When rhombohedral Ta4MoSSe9 (R3m, #160) (+2.4% biaxial strain parallel to (0001), zero out-of-plane strain) is calculated with r2SCAN+rVV10, the density of states within about 0.4 eV of the Fermi energy is 0.533 states/eV per atom, the strain energy is 17.30 meV per atom and the ⟨σ_∥⟩ (tension positive) is 5.100 GPa.

When orthorhombic Mn4CoGe (Cmmm, #65) is calculated with PBEsol (remark: doubtful), the ΔH_f is -0.1 eV per atom.